Calculated properties

crystal  case  method  remark  result
PtSe₂ monolayer on a polar CuInP₂Se₆ monolayer  √3×√3 on 1×1, 30° twist, polar layer lattice-matched by strain, its polarization P directed toward PtSe₂, contact at its Cu-side surface  HSE06 on r2SCAN+rVV10 geometries  not checked against measurements  computed electronic band gap 1.9 eV
polar Pca2₁ phase of ZrO₂ with 3.12 cat.% Ba and compensating vacancies on 1.56% of O sites  (001) epitaxial film, 0% biaxial strain, alloy modeled by one Zr₃₁BaO₆₃ SQS  r²SCAN  not checked against measurements  computed electronic band gap (counting any defect levels) 4.2 eV
NaCl-type Al₀.₇₅Sc₀.₂₅N with Lu substituting 8.33% of the cations  relaxed lattice parameters and positions (zero stress), one Al₃₂Sc₁₂Lu₄N₄₈ SQS, no configurational averaging  PBEsol  the same calculation in HSE06 missed its lab check  computed electronic band gap (counting any defect levels) 1.1 eV
O-deficient Ge-doped monoclinic ZrO₂ (P21/c), 3.12% of cations replaced by Ge and 1.56% of O sites vacant without charge compensation  relaxed lattice parameters and positions (zero stress), one Zr₃₁GeO₆₃ SQS, no configurational averaging  LDA  not checked against measurements  computed electronic band gap (counting any defect levels) 2.3 eV
P42/nmc-phase ZrO₂ with 6.25% Al cation substitution, charge-compensated by vacancies on 1.56% of O sites, plus uncompensated vacancies on another 3.12% of O sites  relaxed lattice parameters and positions (zero stress), one Zr₃₀Al₂O₆₁ SQS, no configurational averaging  HSE06 on r2SCAN+rVV10 geometries  not checked against measurements  computed electronic band gap (counting any defect levels) 2.0 eV
CaZrO₃ perovskite  (001)-oriented film under +3% biaxial strain, space group Cc  r2SCAN+rVV10  not checked against measurements  computed electronic band gap 4.8 eV
Hf₀.₅Zr₀.₅O₂:Ge (Pca2₁, Ge on 6.25% of cation sites)  (001) epitaxial film, +1% biaxial strain, alloy modeled by one Hf₁₅Zr₁₅Ge₂O₆₄ SQS  HSE06 on r2SCAN+rVV10 geometries  not checked against measurements  computed electronic band gap (counting any defect levels) 5.6 eV
scandium-doped ZrO₂, antipolar orthorhombic phase (Pbca), 6.25% of cation sites doped, 1.56% of oxygen sites vacant as compensation  polar-phase (001) in-plane lattice, ε∥ = 0%, this phase in its lowest-energy epitaxial orientation, single quasirandom Zr₃₀Sc₂O₆₃ supercell  PBEsol  not checked against measurements  computed electronic band gap (counting any defect levels) 3.5 eV
NaCl-type ZnO with Ca substituting 25% of the cations  relaxed lattice parameters and positions (zero stress), one Zn₃₆Ca₁₂O₄₈ SQS, no configurational averaging  HSE06 on r2SCAN+rVV10 geometries  this method missed its lab check  computed electronic band gap (counting any defect levels) 3.4 eV
rocksalt (RS) Al₀.₆₇Sc₀.₃₃N supercell with 12.5 substitutional Ca atoms per 100 cation sites and 4.17 compensating vacancies per 100 N sites  relaxed lattice parameters and positions (zero stress), one Al₂₆Sc₁₆Ca₆N₄₆ SQS, no configurational averaging  r²SCAN  the same calculation in HSE06 missed its lab check  computed electronic band gap (counting any defect levels) 1.6 eV
layered hexagonal phase of ZnO with a calcium cation fraction of 50%, constrained to stay flat  relaxed lattice parameters and positions (zero stress), one Zn₂₄Ca₂₄O₄₈ SQS, no configurational averaging  HSE06 on r2SCAN+rVV10 geometries  this method missed its lab check  computed electronic band gap (counting any defect levels) 3.4 eV
aluminum-doped HfO₂, antipolar orthorhombic phase (Pbca), 6.25% of cation sites doped, 1.56% of oxygen sites vacant as compensation  polar-phase (001) in-plane lattice, ε∥ = -2%, this phase in its lowest-energy epitaxial orientation, single quasirandom Hf₃₀Al₂O₆₃ supercell  PBEsol  not checked against measurements  computed electronic band gap (counting any defect levels) 3.7 eV